Calculated properties

* MoTe2O7 (P21/c): DFT-r2SCAN bulk modulus 29 GPa
* MgZn2O3 (No. 44): r²SCAN+rVV10 shear modulus 43 GPa, Young's modulus 116 GPa
* LiSm2OsO6 (No. 14): DFT-HSE06 (remark: 4f levels left out) calculated band gap 2.5 eV
* Sr2Ca2P2O (No. 139): diffusion Monte Carlo on cohesion (with LDA's fixed nodes) cohesive energy by diffusion Monte Carlo 4.22 eV per atom